Simulation summary

| Crystal | Case | Theory | Bond length d(Cd-Cl) [angstrom] | d(Cd–OH) [angstrom] | Shortest Cd–O(water) distance [angstrom] | Maximum Cd–O(water) bond length [angstrom] |
|---|---|---|---|---|---|---|
| [CdCl2(OH)(H2O)2]⁻ anion in water | singlet trigonal-bipyramidal complex | B3LYP-D4/C-PCM with no outer waters | 2.510 | 2.155 | 2.532 | 2.553 |